We ran r2SCAN on an In atom (neighbours O at 2.07, 2.11, 2.13, 2.21, 2.24 and 2.35 Å; nearest metal Zn at 3.06 Å; 2.6 Å from the defect) at interstitial H (charge +1; as a hydroxyl; nearest metals Zn at 2.3 Å, In at 2.6 Å, In at 2.6 Å, Zn at 2.6 Å and In at 2.9 Å) in amorphous In-Zn oxide (In:Zn = 2:1) (remark: such values missed their lab check, which had only other elements; a learned potential made the glass) and found that its quadrupole coupling C_Q of ¹¹⁵In is 211 MHz and its field-gradient asymmetry η is 0.63.
When the reaction CH3CHCH2* → CH2CHCH2* + H* on Ru(0001) is calculated with optB88-vdW//rev-vdW-DF2 (remark: the same calculation in rev-vdW-DF2 missed its lab check), the activation barrier from the adsorbed reactant is 0.40 eV and the energy of the transition state relative to the gas-phase reactant is -0.92 eV.
When the jump of one host Al atom into a neighboring Al vacancy in Ru2Al3 (I4/mmm) (2.77 Å jump with fractional vector 0, 0, -0.19, from the 2a Al site to the 4e Al site) is calculated with PBEsol (remark: not checked against measurements), the energy barrier is 1.99 eV and the energy barrier of the reverse jump is 0.58 eV.
We ran r2SCAN + SOC + Boltzmann transport with a constant relaxation time on Mg$_3$Ir (P6$_3$/mmc, #194) (relaxed using the r2SCAN functional) (remark: the same calculation in r2SCAN missed its lab check on Hall coefficients for a constant mean free path) and found that its ordinary weak-field Hall coefficient at 295 K (negative if electron-like) (field along a) is 2.58 ×10⁻¹⁰ m³/C, its ordinary weak-field Hall coefficient at 295 K (negative if electron-like) (field along c) is 5.02 ×10⁻¹⁰ m³/C and its ordinary weak-field Hall coefficient at 295 K (negative if electron-like) (averaged over directions) is 3.40 ×10⁻¹⁰ m³/C.
We ran ωB97M-V/C-PCM//B3LYP-D4 on the aqueous cleavage of the Si-O bond of Si(OH)2-O in the ring Si(OH)2O(SiH2O)4 (a cluster model of SiO2) by HF (microsolvated by 3 extra waters, 1 mol/L etchant, associative route, not the most favorable path found) (remark: this method missed its lab check) and found that its Gibbs energy barrier at 25 °C (largest rise from the reactants or any minimum reached first) is 55.4 kJ/mol.
When tungsten incorporated at one Si lattice site 1.5 Å beneath the CoSi$_2$(111) surface (Si-terminated) is calculated with rev-vdW-DF2, the height of W above the clean surface's top atoms is -1.32 Å, the displacement of W from the lattice site is 0.14 Å, the distance from W to the nearest Co is 2.31 Å, the distance from W to the nearest Si is 2.61 Å, the Bader charge of W is 0.71 e and the largest displacement of a host atom is 0.09 Å.
We ran rev-vdW-DF2//r2SCAN+rVV10 on the reaction [CH3O]* + Ru(tmm)(CO)3 → [CH3O]Ru(tmm)(CO)2* + CO (Ru(tmm)(CO)3 = tricarbonyl(trimethylenemethane)ruthenium) at a full inhibitor layer of trimethoxy(propyl)silane (bound by Si(nPr)(OMe)3 → SiC5H13O2* + CH3O*; 1.7 per nm²) on clean TiN(100) (1.78 nm² supercell) (remark: not checked against measurements; the separated products may be too high) and found that its reaction energy (from the separated reactants to the separated products) is 1.36 eV.
When an O atom (neighbours Ga at 1.83 Å (which has 4 O), Zn at 1.91 Å (4 O), In at 2.16 Å (5 O); 2.75 Å from the defect) at an O vacancy holding two H (charge +1; as two H on metals; the missing O was bonded to 1 In, 1 Ga and 2 Zn; nearest metals Ga at 1.7 Å, Zn at 1.9 Å, Zn at 2.3 Å, In at 2.8 Å and Zn at 3.5 Å) in a-In–Ga–Zn–O with cation ratio In:Ga:Zn = 1:3:2 is calculated with r2SCAN (remark: a learned potential made the glass; this form is never the stable one in HSE06), the isotropic ¹⁷O hyperfine coupling is -8.3 MHz, the principal ¹⁷O hyperfine value (smallest in size) is -4.0 MHz, the principal ¹⁷O hyperfine value (middle in size) is -4.1 MHz and the principal ¹⁷O hyperfine value (largest in size) is -16.7 MHz.
We ran PBE0-D3(BJ)//ωB97X-D3(BJ) on the reaction CF$_3$CH$_2$OCF$_2$CHF$_2$(g) + e⁻ → CF$_3$CH$_2$OCF$_2$(g) + CHF$_2$⁺(g) + 2e⁻ (parent molecule: 1,1,2,2-tetrafluoroethyl 2,2,2-trifluoroethyl ether) and found that its thermochemical threshold energy at 0 K is 12.57 eV.
We ran DD-RSH-CAM on an As-on-O substitution in ordered Hf$_{0.5}$Zr$_{0.5}$O$_2$ (Cmmm, #65) (occupying the 4g lattice site, which has 1 hafnium and 2 zirconium nearest neighbours at 2.10 Å on average) (remark: a further charge may be stable; this method missed its lab check) and found that its highest stable charge is 5 e and its lowest stable charge is -1 e.
When Sb on Ga's site in InGaZnO4 (P2/m) (with its cations ordered, net spin 0 μB at charge +2 and 1 μB at charge +1) is calculated with HISS (remark: one charge is never the lowest (negative U); such values missed their lab check), the vertical photoionization energy (electron release from charge +1) is 2.21 eV and the vertical emission energy if radiative (hole capture at charge +1) is 1.84 eV.
We ran HSE06-D3(BJ)//r2SCAN+rVV10 on the reaction MoOF4 → MoOF4* (in which the surface's Si-H bond parts) on Si(100)-(2×1), with one H on each dimer atom (1.18 nm² cell) (remark: not checked against measurements; other bonds change too; the path was followed in a higher electronic state) and found that its reaction energy (from the separated reactants to the adsorbed products) is -1.58 eV.
When gallium incorporated at one Si lattice site 4.6 Å beneath the NiSi$_2$(111) surface (Si-terminated) is calculated with BEEF-vdW on rescaled rev-vdW-DF2 geometries (remark: the same calculation in rev-vdW-DF2 missed its lab check on pure metals), the substitution energy (Ga taken from gaseous GaH3 minus 3/2 H2, Si returned to solid Si) is -1.56 eV.
We ran B2GP-PLYP-D3(BJ)//ωB97X-D3(BJ) on the gas-phase ion-pair formation e⁻ + La(tBu)Cl2 → La(tBu)Cl⁺ (rearranged) + Cl⁻ + e⁻ (remark: not checked against measurements) and found that its thermochemical threshold energy at 0 K is 6.95 eV.
We ran r2SCAN on the Σ3 (110) twist grain boundary in rock-salt MgO (remark: from thin grains and few k-points, so it can be tenths of an eV off; the two grains' band edges are offset, which narrows the gap) and found that its calculated band gap is 3.68 eV.
When initially bare wurtzite ZnO(10-10), after replacing 4.5 O per nm² by 2 F each (1.34 nm² cell) is calculated with HSE06//r2SCAN+rVV10, the highest occupied level of the slab (relative to vacuum) is -8.10 eV and the lowest unoccupied level of the slab (relative to vacuum) is -5.45 eV.
When the reaction CH3N* → CH3* + N* on Al-terminated θ-CuAl2(001) is calculated with rev-vdW-DF2, the C-N distance in the transition state (breaking bond) is 2.12 Å, the magnitude of the transition state's imaginary frequency (rigid slab) is 523 cm-1, the net Bader charge on the adsorbate in the transition state is -2.14 e and the zero-point correction to the forward barrier is -0.12 eV.
We ran r2SCAN ΔSCF on r2SCAN+rVV10 geometries on a C atom (bonded to O and Mo; one of 4 alike) of intact adsorbed Mo(CO)6 on bare NiSi(010), in the setting Pnma, whose b is the shortest axis (coverage 0.89 per nm²) (remark: its lab check passed, but had no case like this; the thin slab distorts; the surface is metastable, as it has a lower form; at best metastable, as a reacted form is lower; a bond of the surface opens) and found that its core-level C 1s binding energy (from the Fermi level, calibrated to one measured line) is 286.14 eV.
When lanthanum substituted on the hafnium site at the 180° domain wall on (010) in ferroelectric Pca2_1 Hf$_{0.5}$Zr$_{0.5}$O$_2$ (same tetragonal pattern in both domains, no polar-layer offset, cation species alternating by plane along [001], defect charge -1, site (0, 0, 0) of the nonpolar parent cell, wall area per defect 53 Å², wall moving by the shift-inside path (O stays within its cation tetrahedron)) is calculated with HSE06 on r2SCAN+rVV10 geometries (remark: not checked against measurements; the wall slides freely from some places; a well on the path isn't counted; uncorrected for its images' field, which can attract the wall), the highest overall climb for the wall to pass the defect (easier direction) is 0.330 eV and the highest overall climb for the wall to pass the defect (harder direction) is 0.483 eV.
We ran optB88-vdW//rev-vdW-DF2 on adsorbed HCl on the silicon-terminated (111) surface of C54-phase TiSi$_2$ already bearing 10.3 chlorine adatoms per square nanometer (surface cell area 1.36 nm²) (remark: the same calculation in rev-vdW-DF2 missed its lab check on clean surfaces; the surface itself rearranges; the layer rearranges into a lower form than its reference; an adsorbed state may be short-lived; the layer has a lower arrangement that the search missed; may include a further rebuilding of the surface) and found that its adsorption energy (negative if bound) is -0.26 eV and its change in adsorption energy from the clean surface (positive if weaker) is 0.00 eV.
We ran rev-vdW-DF2 on Al(CH$_3$CH(CH$_2$)CH$_3$)2F* dissociation to Al(CH$_3$CH(CH$_2$)CH$_3$)F* + CH$_3$CH(CH$_2$)CH$_3$* on the Al/Ni termination of NiAl(110) (remark: this method puts whole depositions too far uphill) and found that its reaction energy (each species adsorbed separately) is 0.21 eV.
When the dissociation of adsorbed IrF$_3$ into adsorbed IrF$_2$ and F on Ir(111) is calculated with rev-vdW-DF2 (remark: this method puts whole depositions too far uphill), the reaction energy (each species adsorbed separately) is 0.24 eV.
When gaseous InCl2Br (name: bromodichloroindium) is calculated with binary-encounter-Bethe (BEB) theory on Hartree-Fock orbitals with an ωB97M-V threshold (remark: not checked against measurements), the total electron-impact ionization cross section at 100 eV is 12.6 Å², the total electron-impact ionization cross section at 200 eV is 9.98 Å², the total electron-impact ionization cross section at 500 eV is 5.90 Å² and the total electron-impact ionization cross section at 1000 eV is 3.60 Å².
We ran scalar-relativistic r2SCAN on a single gas-phase pair of neutral Rh and Lu atoms (different orbitals for different spins, lowest state found) and found that its net number of unpaired spins (0.8 Å apart) is 2, its net number of unpaired spins (1 Å apart) is 0.00, its net number of unpaired spins (1.6 Å apart) is 0.00, its net number of unpaired spins (1.8 Å apart) is 0.00 and its net number of unpaired spins (2 Å apart) is 0.00.